Within DFT-r2SCAN, ZrAgZn2 [P4/mmm] is found to have a shear modulus of 35.2 GPa, a Young's modulus of 95.3 GPa, a Poisson ratio of 0.35, a density of 8.10 g/cm³, a hydrostatic bulk modulus of 108 GPa and a universal anisotropy index of 4.6.
ZnSnF6 [R-3, rhombohedral] was studied in DFT-r2SCAN, where its shear modulus equals 27.6 GPa, its Young's modulus equals 61.2 GPa, its Poisson ratio equals 0.11, its density equals 4.66 g/cm³, its hydrostatic bulk modulus equals 21.2 GPa and its universal anisotropy index equals 3.2.